DFT results

* tetragonal AuAlSi2As4 (space group I-4): DFT-r2SCAN volume 22.1 Å³ per atom
* GeIrS (space group P21/c), (010) surface: r2SCAN+rVV10 surface energy 1.73 J/m²